- Sb6STe8, neutral Te monovacancy (VTe) (site 2 of 3) in a sheet, 30-atom simulation cell: HSEsol (remark: doubtful) electron affinity 4.4 eV
- NaAsS2 (C2/c), (001) slab, film 13.7 angstroms in thickness: DFT-LDA electron affinity 4.3 eV
- CdGaAsS (R3m), (11-20) slab, film 16.2 angstroms in thickness: r2SCAN meta-GGA electron affinity 4.1 eV
- indium aluminum antimonide InAl4Sb5 (I-4m2), (100) slab, film 8.8 angstroms in thickness: HSE06 hybrid DFT electron affinity 3.9 eV
- AsP3 (Cm), atomically thin sheet, 1 monolayer: rVV10 (remark: doubtful) electron affinity 4.4 eV
- cesium silver sulfide CsAgS3 (C2/c), (100) slab, film 11.2 angstroms in thickness: SCAN+rVV10 electron affinity 5.0 eV
- PtN2 (Pa-3), (001) surface, 7.2 Å film: HLE17 electron affinity 6.2 eV
- CaThBr6 (Pmma), sheet, 1 layer: r2SCAN+rVV10 (remark: doubtful: a label or description may not fit the structure that was computed) electron affinity 4.1 eV
- wolframite-type MgMoO4 (P2/c), (110) surface, 7.2 Å film: DFT (PBEsol) electron affinity 4.5 eV
- K3InBr4 (I4/mmm), (100) surface, 6.5 Å film: DFT (PBEsol) electron affinity 1.6 eV
- Cd4SSe2Te (I-42m), (100) surface, 9.2 Å film: r2SCAN meta-GGA (remark: doubtful: the cell's symmetry or starting geometry may have kept it from a lower structure) electron affinity 4.1 eV
- BiF2Cl, (001)-oriented film, thickness ≈ 14 Å, indices referred to the ordered cell, H substituted for the outermost F: HSE06 hybrid DFT electron affinity 3.5 eV
- rubidium lutetium oxide RbLuO2 (P6_3/mmc), (11-20) slab, film 5.1 angstroms in thickness: vdW-DF-C09 electron affinity 1.0 eV
- SnP2O6F2 (P-3), atomically thin sheet, layer count 2: rev-vdW-DF2 electron affinity 4.5 eV
- In8Te2Se3S3, neutral Te monovacancy (VTe) (site 2 of 2) in a sheet, 32-atom simulation cell: vdW-DF2 (remark: doubtful) electron affinity 5.0 eV
- sodium hexachlorozirconate(IV) (R-3), atomically thin sheet, layer count 3: HSEsol electron affinity 4.0 eV